1. H-free amorphous silicon oxycarbide with 9 at.% C (Si42C10O64 model), one HCl molecule, in the ring of 12 Si, 1 C and 11 O forming one cell's limiting constriction, whose centre lies 2.72 Å from the nearest atom of the undistorted network, shortest contact 1.94 Å for H···O: r²SCAN on r²SCAN+rVV10 geometries (remark: not checked against measurements; the glass is a bond-switching model; for the intact gas, which may also react with the glass; the top is approximate, as no saddle converged) activation energy of permeability (peak of the lowest-barrier path across the glass, gas-phase reference) 0.05 eV, diffusion barrier (highest point on the lowest-barrier path through the glass, relative to the lowest-energy site) 0.24 eV